DFT results

[r2SCAN] D022 Pd3In, Sc(Pd) (site 2 of 2), 1 out of 24: cell parameter a = 4.082 Å, c-axis length = 7.763 Å, ⟨d⟩ from the doped site to its 12 NNs = 2.842 Å, relative change in volume per atom = 1.216 %
[r2SCAN] HfSn3S5Se3 in Cm: cell parameter a = 12.85 Å, b = 7.622 Å, c-axis length = 7.430 Å
[r2SCAN] Mg-Zn compound Mg5Zn in R32: cell parameter a = 5.345 Å, c-axis length = 15.11 Å, theoretical density = 2.490 g cm⁻³, mean distance to the closest neighbouring atom = 3.066 Å, minimum distance between any two atoms = 3.052 Å
[r2SCAN] Mo-Ir compound MoIr3 in P63/mmc, Ag(Mo), 1 out of 6: cell parameter a = 5.511 Å, c-axis length = 4.421 Å, ⟨d⟩ from the doped site to its 12 NNs = 2.782 Å, relative change in volume per atom = 0.567 %